Within DD-RSH-CAM, interstitial Au in HfZrO4 (Cmmm) (remark: this charge state isn't settled) is found to have a distance from the Au atom to its nearest neighbour, O (charge -2) of 2.34 Å and a distance from the Au atom to its nearest neighbour, O (charge -5) of 2.43 Å.
A substitutional Au impurity at the Hf site in hafnium silicate (I4$_{1}$/amd, #141) was studied in DFT-r2SCAN, where its distance from the Au atom to its nearest neighbour, O (charge +3) equals 1.98 Å, its displacement of the Au atom from the lattice site (charge +3) equals 0.43 Å, its distance from the Au atom to its nearest neighbour, O (charge +1) equals 2.02 Å, its displacement of the Au atom from the lattice site (charge +1) equals 0.41 Å, its distance from the Au atom to its nearest neighbour, O (charge 0) equals 2.02 Å and its displacement of the Au atom from the lattice site (charge 0) equals 0.33 Å.
Within DD-RSH-CAM, a substitutional Au impurity at the Ce site in ceria (cerium dioxide) is found to have a distance from the Au atom to its nearest neighbour, O (charge +1) of 2.05 Å, a displacement of the Au atom from the lattice site (charge +1) of 0.00 Å, a distance from the Au atom to its nearest neighbour, O (charge -1) of 1.97 Å, a displacement of the Au atom from the lattice site (charge -1) of 1.17 Å, a distance from the Au atom to its nearest neighbour, O (charge -3) of 2.58 Å and a displacement of the Au atom from the lattice site (charge -3) of 0.01 Å.
Within DD-RSH-CAM, a substitutional Au impurity at the Al site in magnesium aluminate spinel (Fd$\bar{3}$m, #227) (remark: this charge state isn't settled) is found to have a distance from the Au atom to its nearest neighbour, O (charge +2) of 1.95 Å, a displacement of the Au atom from the lattice site (charge +2) of 0.01 Å, a distance from the Au atom to its nearest neighbour, O (charge +1) of 1.98 Å, a displacement of the Au atom from the lattice site (charge +1) of 0.00 Å, a distance from the Au atom to its nearest neighbour, O (charge 0) of 1.98 Å and a displacement of the Au atom from the lattice site (charge 0) of 0.00 Å.
Interstitial Au in corundum-type gallium(III) oxide was studied in DFT-HSE06 (remark: the guest may have taken a host atom's site; this charge state isn't settled), where its distance from the Au atom to its nearest neighbour, O (charge +5) equals 1.97 Å, its distance from the Au atom to its nearest neighbour, O (charge +4) equals 1.97 Å, its distance from the Au atom to its nearest neighbour, O (charge +3) equals 1.97 Å and its distance from the Au atom to its nearest neighbour, O (charge +2) equals 2.06 Å.
Within DD-RSH-CAM, interstitial Au in zirconium silicate (I4$_{1}$/amd, #141) is found to have a distance from the Au atom to its nearest neighbour, O (charge +4) of 1.94 Å, a distance from the Au atom to its nearest neighbour, O (charge +3) of 1.93 Å, a distance from the Au atom to its nearest neighbour, O (charge +2) of 2.01 Å and a distance from the Au atom to its nearest neighbour, O (charge +1) of 2.04 Å.